the aqueous cleavage of the Si-N bond of Si(CH3)(OH)2-NHSiH3 (a cluster model of SiCN) by water, 3 further explicit waters, in pure water, an alternative to the lowest path found, associative path; LC-ωPBE-D3(BJ)/SMD//B3LYP-D4 (remark: this method missed its lab check; ωB97M-V's Si-N barriers are far below those from measured etch rates); Gibbs energy of activation at 25 °C taken as the largest increase from the reactants or any preceding minimum: 103.3 kJ/mol
C (Fd-3m), Fe on C's site, net spin 0 μB at charge 0 and 1 μB at charge -1; DD-r2SCAN + one-dimensional multiphonon theory with HSE06 coupling (remark: from an extrapolated curve; other routes probably dominate; such values missed their lab check badly, and real capture can be far faster); direct multiphonon electron capture cross-section at 300 K, charge state 0: 1.1e-24 cm²